Calculated properties

Q: What does r²SCAN on HSE06 geometries give for B on Si's site next to Mg on Si's site in 4H-SiC (space group P63mc) (4H polytype, charge +1, spin 1, on the quasi-cubic site of Si and the quasi-cubic site of Si, about C1 symmetry, nucleus: C with 3 Si at 1.85 to 1.87 Å and 1 Mg at 2.21 Å, 3.36 Å from the atom with the most spin)?
A: The atomic spin population (Voronoi partitioning) is 0.333 electrons.

Task: estimate the HSE06 result for F(O)–Nb(Hf) in monoclinic HfO₂ (space group P2₁/c) (charge +1, spin 1/2, on the O site with 3 Hf at a mean 2.08 Å, about C1 symmetry, nucleus: Hf with 7 O at 2.04 to 2.28 Å, 3.47 Å from the atom with the most spin).
Answer: atomic spin population (Voronoi partitioning) 0.002 electrons and d-projected spin magnetization within the atom's PAW sphere 0.002 electrons